DFT results

Within PBEsol, S substituting for Si at the (113) twin boundary in C54 TiSi2 (1.4 solute atoms per nm², with a the shortest axis and c the longest) (remark: not checked against measurements) is found to have a segregation energy relative to the equivalent site in bulk TiSi2 (negative if bound), most stable site of -0.35 eV.